First-principles data

H interstitial in an amorphous In-Si mixed oxide (In:Si = 14:1 by moles of metal), EF at CBM, ½H2 as reference state, 152-atom structure no. 3 / r²SCAN (remark: a learned potential made the glass; not checked against measurements) / minimum formation energy among the sites for charge +1: -1.67 eV / most-stable-site formation energy (charge -1, only hydridic H counted at -1): 0.81 eV
H interstitial in 1:1:1 (In:Ga:Mg) amorphous In-Ga-Mg oxide, EF at CBM, ½H2 as reference state, 154-atom structure no. 6 / HSE (remark: a learned potential made the glass; not checked against measurements) / minimum formation energy among the sites for charge +1: -0.65 eV / most-stable-site formation energy (charge -1, only hydridic H counted at -1): 0.29 eV